When MoIrCo2 (P4/mmm) is calculated with PBE, the enthalpy of formation is -0.1 eV/atom.